Computed values

HSE06 gives a substitutional iridium impurity at the hafnium site in monoclinic hafnium(IV) oxide (charge -2, spin 1/2, about C1 symmetry, nucleus: Hf with 7 O at 2.04 to 2.30 Å, 3.59 Å from the atom with the most spin) (remark: hardly checked against measurements for such a metal; this charge is never the stable one; the isotropic part lacks core polarization) a ¹⁷⁷Hf isotropic hyperfine parameter a_iso of 18.6 MHz and an axial part (A∥ − A_iso)/2 of the ¹⁷⁷Hf hyperfine tensor of 1.27 MHz.